Calculated properties

Q: What does DFT (r2SCAN) give for Cl solute at a Σ17 [001](410) symmetric tilt GB in fcc Cu (one solute atom per 0.79 nm²) (remark: not checked against measurements)?
A: The free-surface segregation energy from a substitutional site in bulk Cu (negative if bound) (solute at its most stable site on either fracture surface) is -4.21 eV.